DFT results

We ran a learned potential, harmonic, on a structure that the potential relaxed and DFT didn't on CsTlSnBr6 (space group F-43m) (element: Tl) and found that its lowest zone-center optical phonon frequency (MLIP, imaginary shown as negative) is 7 1/cm, its maximum phonon frequency at Γ from a machine-learned interatomic potential (no NAC) is 224 1/cm, its lowest phonon frequency at cell-doubling wavevectors from a machine-learning potential (negative if imaginary) is 10 1/cm, its wavenumber of the largest imaginary mode from a machine-learned force field (written as negative, 0 if absent) is 0 1/cm, its MLIP maximum phonon frequency is 243 1/cm and its average phonon frequency from a machine-learning interatomic potential is 93 1/cm.
When Li4Fe2Zr2O9 (space group Cmmm, #65) is calculated with a learned potential, harmonic, on a structure that the potential relaxed and DFT didn't, the lowest zone-center optical phonon frequency (MLIP, imaginary shown as negative) is 86 1/cm, the maximum phonon frequency at Γ from a machine-learned interatomic potential (no NAC) is 862 1/cm, the lowest phonon frequency at cell-doubling wavevectors from a machine-learning potential (negative if imaginary) is 26 1/cm, the wavenumber of the largest imaginary mode from a machine-learned force field (written as negative, 0 if absent) is 0 1/cm, the MLIP maximum phonon frequency is 885 1/cm and the average phonon frequency from a machine-learning interatomic potential is 373 1/cm.
We ran PET-MAD, harmonic (on a structure that the potential relaxed and DFT didn't) on KAgSe (space group P4/nmm) (element: Ag) and found that its lowest zone-center optical phonon frequency (MLIP, imaginary shown as negative) is 51 1/cm, its maximum phonon frequency at Γ from a machine-learned interatomic potential (no NAC) is 140 1/cm, its lowest phonon frequency at cell-doubling wavevectors from a machine-learning potential (negative if imaginary) is 23 1/cm, its wavenumber of the largest imaginary mode from a machine-learned force field (written as negative, 0 if absent) is 0 1/cm, its MLIP maximum phonon frequency is 167 1/cm and its average phonon frequency from a machine-learning interatomic potential is 97 1/cm.
We ran PET-OMAD, harmonic (on a structure that the potential relaxed and DFT didn't) on KBSe3 (space group Cc, #9) and found that its lowest zone-center optical phonon frequency (MLIP, imaginary shown as negative) is 15 1/cm, its maximum phonon frequency at Γ from a machine-learned interatomic potential (no NAC) is 662 1/cm, its lowest phonon frequency at cell-doubling wavevectors from a machine-learning potential (negative if imaginary) is -12 1/cm, its wavenumber of the largest imaginary mode from a machine-learned force field (written as negative, 0 if absent) is -12 1/cm and its MLIP maximum phonon frequency is 662 1/cm.